Computed values

Calculations on Hf₃C₂ (space group P4/mbm, #127) (on the lattice of Hf3B2) with LDA yield a DOS near E_F (about ±0.2 eV) of 0.777 states/eV per atom.
When MnBiO3 (monoclinic perovskite, C2) is measured, the ordered moment is 3.2 μB (for Mn, 20 K, neutron powder diffraction). With SCAN, we obtain for MnBiO₃ (space group Pm-3m, #221) a DOS near E_F (about ±0.2 eV) of 0.191 states/eV per atom, a spin polarization around the Fermi energy of 23.24 % and a largest local spin magnetic moment μ_spin of 3.577 μB.
Calculations on Ba₃SnF₂ (space group Cmcm, #63) (at 1 GPa) with r2SCAN yield a 50th-percentile optical transition energy of 2.277 eV.
Calculations on AlCoAg14 (space group Cmmm) with PET-OMat-S (machine-learned potential) (remark: without LO-TO splitting) yield a maximum zone-center phonon frequency (no LO-TO splitting) of 194 cm-1.